Simulation summary

Formula & Case & Theory & Remark & Average high-frequency dielectric constant ε$_∞$ \\
\hline
monoclinic (P21/c) HfO2 with Al on 6.25% of the cation sites and H on 3.12% of the anion sites & stress-free, one quasi-random Hf30Al2O62H2 cell & r2SCAN+rVV10 & not checked against measurements & 4.52 \\
monoclinic (P21/c) Hf0.5Zr0.5O2 with Ga on 9.38% of the cation sites and P on 9.38% of the cation sites & stress-free, one quasi-random Hf13Zr13Ga3P3O64 cell & DFT (LDA) & not checked against measurements & 4.83 \\
polar orthorhombic (Pca21) Hf0.5Zr0.5O2 with Eu on 12.5% of the cation sites and compensating vacancies on 3.12% of the O sites & stress-free, one quasi-random Hf14Zr14Eu4O62 cell & r2SCAN+rVV10 & not checked against measurements & 4.76 \\
tetragonal (P42/nmc) HfO2 with La on 6.25% of the cation sites and H on 3.12% of the anion sites & stress-free, one quasi-random Hf30La2O62H2 cell & DFT (LDA) & not checked against measurements; the tetragonal cell is distorted, and is tetragonal only on average & 5.24 \\
P21/c monoclinic HfO$_2$ in which S occupies 6.25% of the anion sites & supercell of Hf$_{32}$O$_{60}$S$_4$, σ$_{ij}$ = 0 for all components & DFT (LDA) & not checked against measurements & 5.52 \\
monoclinic (P21/c) Hf0.5Zr0.5O2 with Al on 6.25% of the cation sites and F on 3.12% of the anion sites & stress-free, one quasi-random Hf15Zr15Al2O62F2 cell & DFT (LDA) & not checked against measurements & 4.97 \\
HfO$_2$ in the tetragonal P42/nmc phase with 3.12% barium and 3.12% tungsten substitution on the cation sublattice & fully relaxed Hf$_{30}$BaWO$_{64}$ supercell, one special quasi-random structure & DFT (LDA) & not checked against measurements; the tetragonal cell is distorted, and is tetragonal only on average & 5.27 \\
P21/c monoclinic ZrO$_2$ with cation-site Y (3.12%) and anion-site H (1.56%) & fully relaxed Zr$_{31}$YO$_{63}$H supercell, one special quasi-random structure & DFT (LDA) & not checked against measurements & 5.27 \\
monoclinic (P21/c) Hf0.5Zr0.5O2 with Y on 3.12% of the cation sites and P on 3.12% of the cation sites & stress-free, one quasi-random Hf15Zr15YPO64 cell & DFT-r2SCAN & not checked against measurements & 4.60 \\
HfO$_2$ in the tetragonal P42/nmc phase with 3.12% aluminum and 3.12% phosphorus substitution on the cation sublattice & fully relaxed Hf$_{30}$AlPO$_{64}$ supercell, one special quasi-random structure & r2SCAN+rVV10 & not checked against measurements; the tetragonal cell is distorted, and is tetragonal only on average & 4.65 \\
charge-compensated Pr-doped tetragonal Hf$_{0.5}$Zr$_{0.5}$O$_2$ (P42/nmc) with Pr on 6.25% of cation sites and vacancies on 1.56% of O sites & fully relaxed Hf$_{15}$Zr$_{15}$Pr$_2$O$_{63}$ supercell, one special quasi-random structure & DFT-PBEsol & not checked against measurements; the tetragonal cell is distorted, and is tetragonal only on average & 5.31 \\
polar orthorhombic (Pca21) ZrO2 with Ba on 3.12% of the cation sites and Mo on 3.12% of the cation sites & stress-free, one quasi-random Zr30BaMoO64 cell & DFT (LDA) & not checked against measurements & 5.64 \\
Ti-substituted Hf$_{0.25}$Zr$_{0.75}$O$_2$ (monoclinic, P21/c) with a Ti cation fraction of 3.12% & fully relaxed Zr$_{24}$Hf$_7$TiO$_{64}$ supercell, one special quasi-random structure & DFT-PBEsol & not checked against measurements & 5.29 \\
P42/nmc-phase Hf$_{0.5}$Zr$_{0.5}$O$_2$ with 6.25% Gd and 3.12% Ge cation substitution, compensated by vacancies on 1.56% of the O sites & fully relaxed Zr$_{15}$Hf$_{14}$Gd$_2$GeO$_{63}$ supercell, one special quasi-random structure & DFT-HSE06 & not checked against measurements & 4.53 \\
HfO$_2$ in the tetragonal P42/nmc phase with 6.25% scandium and 3.12% molybdenum substitution on the cation sublattice & fully relaxed Hf$_{29}$Sc$_2$MoO$_{64}$ supercell, one special quasi-random structure & DFT-PBEsol & not checked against measurements & 5.27 \\
charge-compensated Ca-doped tetragonal ZrO$_2$ (P42/nmc) with Ca on 6.25% of cation sites and vacancies on 3.12% of O sites & epitaxial constraint: polar phase (001), biaxial strain 0%, orientation of lowest energy for this phase, 1 SQS, Zr$_{30}$Ca$_2$O$_{62}$ & DFT-r2SCAN & not checked against measurements; the tetragonal cell is distorted, and is tetragonal only on average & 4.93 \\